crystal  symmetry  case  functional  remark  result
AgScTe2  I-42d  -  r2SCAN meta-GGA  -  theoretical density 4.974 g cm⁻³; mean nearest-neighbor separation 2.803 angstrom; a-axis length 6.471 angstrom; cell parameter along the c axis 13.01 angstrom; mean bond length between the Sc site and its 4 nearest neighbours 2.798 angstrom
NiSb<sub>2</sub>O<sub>6</sub>  Cmmm  -  GGA-PBEsol  -  V/N 11.3 Å3/atom
Pd<sub>6</sub>CoPtNi<sub>4</sub>  Amm2  -  GGA-PBEsol  -  theoretical density 11.97 g cm⁻³; mean nearest-neighbor separation 2.596 angstrom; a-axis length 2.682 angstrom; b-axis lattice constant 5.327 angstrom; cell parameter along the c axis 21.90 angstrom; mean bond length between the Pd site and its 12 nearest neighbours 2.643 angstrom
Ba<sub>2</sub>TcO<sub>4</sub>  I4/mmm  -  GGA-PBEsol  doubtful: two programs disagree under PBEsol  formation energy from the elements -2.40 eV/atom
Sc<sub>2</sub>Ti<sub>2</sub>CrAl<sub>3</sub>  I-4m2  -  PET-OMat-S (machine-learned potential)  -  V/N 17.0 Å3/atom
ordered Hf<sub>0.75</sub>Zr<sub>0.25</sub>O<sub>2</sub>  P-4m2  -1% isotropic strain within the (001) plane  vdW-DF-C09  -  electron effective mass 1.02 m₀
ordered Ti<sub>1.5</sub>Zr<sub>0.5</sub>InC  P-3m1  -  GGA-PBEsol  -  V/N 15.5 Å3/atom
SrMgSi<sub>4</sub>  P6/mmm  -  PET-OMat-S (machine-learned potential)  without LO-TO splitting  maximum zone-center phonon frequency (no LO-TO splitting) 282 cm⁻¹